{"compound": "SnNb2O6", "space_group": "C2/c", "system": "[100] axis strained by -3.6%, remaining dimensions unchanged", "method": "DFT-r2SCAN", "strain energy per atom [meV/atom]": 10.91, "axial stress under uniaxial loading (tensile positive) [GPa]": -7.611}
{"compound": "Al4PAs3", "space_group": "P-4m2", "system": "+3% biaxial strain parallel to (001), zero out-of-plane strain", "method": "PET-MAD-S 1.6+D3(BJ) (machine-learned potential)", "strain energy per atom [meV/atom]": 19.03, "average in-plane stress (tensile positive) [GPa]": 4.366}